First-principles data

1. Na5TaWS8 (space group P-4), element: Na, temperature: 600, vacancies: 2: PET-MAD, by classical dynamics log10 of Na's tracer diffusion coefficient (or its upper limit) at 600 K with 2% of its sites empty, in dynamics under a universal potential -4.82 cm²/s, log10 of Na's ionic conductivity (or its upper limit) at 600 K with 2% of its sites empty, in dynamics under a universal potential 0.16 S/cm, activation energy of Na's diffusion with 2% of its sites empty, in dynamics under a universal potential 0.14 eV